{"compound": "VGe3", "space_group": "Pm-3n", "system": "+2.4% uniaxial strain along [111]", "method": "SCAN", "density of states within about 0.2 eV of the Fermi level [states/eV per atom]": 0.521, "spin polarisation near the Fermi level [%]": -6.49, "largest spin moment on one atom [μB]": 1.844}
{"compound": "TaW3N4", "space_group": "Amm2, No. 38", "method": "r²SCAN", "density of states within about 0.2 eV of the Fermi level [states/eV per atom]": 0.438}
{"compound": "NbTi3Si2Ge2", "space_group": "Pmmm, No. 47", "system": "at 5 GPa", "method": "rSCAN", "density of states within about 0.2 eV of the Fermi level [states/eV per atom]": 0.535}
{"compound": "AlC6", "space_group": "P6/mmm", "method": "optB88-vdW", "density of states within about 0.2 eV of the Fermi level [states/eV per atom]": 0.252}
{"compound": "Mo4TiN5", "space_group": "R-3m", "system": "on the lattice of Zr4TiN5", "method": "GGA-PBE", "density of states within about 0.2 eV of the Fermi level [states/eV per atom]": 0.654}
{"compound": "Ti2Te3S", "system": "sheet, on the lattice of Mo2Te3S", "method": "PW91", "density of states within about 0.2 eV of the Fermi level [states/eV per atom]": 0.770}
{"compound": "CeZrNi4", "space_group": "F-43m, No. 216", "system": "+3% uniaxial strain along [111]", "method": "DFT-LDA", "density of states within about 0.2 eV of the Fermi level [states/eV per atom]": 1.506, "energy relative to the unstrained cell [meV/atom]": 6.759, "uniaxial stress, positive in tension [GPa]": 5.268}
{"compound": "Ru4IrNi3", "space_group": "Fmm2, No. 42", "method": "GGA-PBE", "density of states within about 0.2 eV of the Fermi level [states/eV per atom]": 1.267}
{"compound": "PtFe", "space_group": "P4/mmm, No. 123", "method": "BLYP", "density of states within about 0.2 eV of the Fermi level [states/eV per atom]": 0.967, "spin polarisation near the Fermi level [%]": -10.73, "largest spin moment on one atom [μB]": 2.748, "expt.": "PtFe (CuAuI type, P4/mmm): ordered moment 2.8 μB (for Fe, 300 K, atomically ordered)"}
{"compound": "Sn2AuIn", "space_group": "Fm-3m, No. 225", "method": "GGA-PBE", "remark": "doubtful", "density of states within about 0.2 eV of the Fermi level [states/eV per atom]": 0.424, "mean Fermi velocity [10⁵ m/s]": 7.476}
{"compound": "HfOTe", "space_group": "P-6m2, No. 187", "system": "on the lattice of PtOTe", "method": "DFT-LDA", "remark": "doubtful: a control may not isolate what it is meant to, or may not be quite as described", "density of states within about 0.2 eV of the Fermi level [states/eV per atom]": 0.061}
{"compound": "B3AlN2As2", "space_group": "P3m1", "system": "on the lattice of B3AlN2P2", "method": "rSCAN", "density of states within about 0.2 eV of the Fermi level [states/eV per atom]": 0.015}
{"compound": "TaWN2", "space_group": "P-6m2, No. 187", "system": "on the lattice of TaNbN2", "method": "GGA-PBE", "density of states within about 0.2 eV of the Fermi level [states/eV per atom]": 0.452, "mean Fermi velocity [10⁵ m/s]": 5.158}
{"compound": "In2SbF", "space_group": "P-6m2, No. 187", "method": "rev-vdW-DF2", "density of states within about 0.2 eV of the Fermi level [states/eV per atom]": 0.413}
{"compound": "Zr6PtGa2", "space_group": "P-62m, No. 189", "method": "r²SCAN+rVV10", "density of states within about 0.2 eV of the Fermi level [states/eV per atom]": 0.968}
{"compound": "Co2Pd", "space_group": "Immm, No. 71", "system": "+3% biaxial strain in the (001) plane", "method": "r²SCAN", "density of states within about 0.2 eV of the Fermi level [states/eV per atom]": 0.939, "mean Fermi velocity [10⁵ m/s]": 3.197, "spin polarisation near the Fermi level [%]": -73.78, "largest spin moment on one atom [μB]": 2.042}
{"compound": "NbCu2", "space_group": "P6_422, No. 181", "method": "GGA-PBEsol", "density of states within about 0.2 eV of the Fermi level [states/eV per atom]": 0.680}
{"compound": "CoZnO2", "space_group": "R-3m, No. 166", "system": "started as C2/m", "method": "GGA-PBEsol", "density of states within about 0.2 eV of the Fermi level [states/eV per atom]": 0.625, "mean Fermi velocity [10⁵ m/s]": 1.485, "largest spin moment on one atom [μB]": 2.523, "energy relative to the P3m1 structure [meV/atom]": 66.57}
{"compound": "MnFePt6", "space_group": "P4/mmm, No. 123", "method": "GGA-PBEsol", "density of states within about 0.2 eV of the Fermi level [states/eV per atom]": 0.816, "spin polarisation near the Fermi level [%]": 3.39, "largest spin moment on one atom [μB]": 3.837}
{"compound": "LuNi2Si2", "space_group": "I4/mmm, No. 139", "method": "optB88-vdW", "density of states within about 0.2 eV of the Fermi level [states/eV per atom]": 0.604}
{"compound": "CuAl", "space_group": "P3m1", "method": "r²SCAN", "density of states within about 0.2 eV of the Fermi level [states/eV per atom]": 0.283, "mean Fermi velocity [10⁵ m/s]": 7.578}
{"compound": "SnCu", "space_group": "R-3m", "method": "LAK", "density of states within about 0.2 eV of the Fermi level [states/eV per atom]": 0.334, "mean Fermi velocity [10⁵ m/s]": 12.78}
{"compound": "TaZrSe4", "space_group": "P2/m, No. 10", "method": "r²SCAN+D3(BJ)", "density of states within about 0.2 eV of the Fermi level [states/eV per atom]": 0.367}
{"compound": "Fe2BiCl", "system": "2D slab", "method": "vdW-DF-cx", "density of states within about 0.2 eV of the Fermi level [states/eV per atom]": 0.470, "spin polarisation near the Fermi level [%]": 18.80, "largest spin moment on one atom [μB]": 2.487}
{"compound": "Nb4SiCN2", "space_group": "C2/m, No. 12", "system": "+4.5% biaxial strain in the (001) plane", "method": "SCAN", "density of states within about 0.2 eV of the Fermi level [states/eV per atom]": 0.448}
{"compound": "TiMoN", "space_group": "R3m, No. 160", "system": "on the lattice of TiMoC", "method": "GGA-PBEsol", "density of states within about 0.2 eV of the Fermi level [states/eV per atom]": 0.580, "mean Fermi velocity [10⁵ m/s]": 3.407}
{"compound": "ScTaH2", "space_group": "Pmmm, No. 47", "method": "DFT-LDA", "density of states within about 0.2 eV of the Fermi level [states/eV per atom]": 0.401, "mean Fermi velocity [10⁵ m/s]": 3.431}
{"compound": "2H-elemental silver", "system": "+1% uniaxial strain along [0001]", "method": "SCC-DFTB (tight binding)", "density of states within about 0.2 eV of the Fermi level [states/eV per atom]": 0.352, "mean Fermi velocity [10⁵ m/s]": 10.86, "energy relative to the unstrained cell [meV/atom]": 0.692, "uniaxial stress, positive in tension [GPa]": 0.848}
{"compound": "PtWS2Te2", "space_group": "P3m1, No. 156", "method": "rev-vdW-DF2", "density of states within about 0.2 eV of the Fermi level [states/eV per atom]": 0.510}
{"compound": "TiRuPb", "space_group": "P-62m, No. 189", "system": "at 2 GPa", "method": "GGA-PBEsol", "density of states within about 0.2 eV of the Fermi level [states/eV per atom]": 0.650}
{"compound": "Na2CdPb", "space_group": "F-43m, No. 216", "method": "GGA-PBE", "density of states within about 0.2 eV of the Fermi level [states/eV per atom]": 0.187}
{"compound": "iron monotelluride (FeTe)", "system": "2D slab", "method": "DFT-LDA", "remark": "doubtful", "density of states within about 0.2 eV of the Fermi level [states/eV per atom]": 0.778, "spin polarisation near the Fermi level [%]": -9.24}